fluorinated anatase TiO2(101), with 5.2 terminal F and 5.2 bridging F per nm², recoil ejection of O from the surface, kick along the outward normal to the O atom, which has 3 O-Ti bonds to the surface and lies 1.99 Å below the highest atom, 1.16 nm² cell at 0 K by r²SCAN -> mean d_O-Ti to the surface prior to the kick 1.96 Å, net atomic charge from Bader analysis of the O atom about to be kicked -1.14 e, average net atomic charge (Bader) per Ti atom bonded to it before the recoil is applied 2.33 e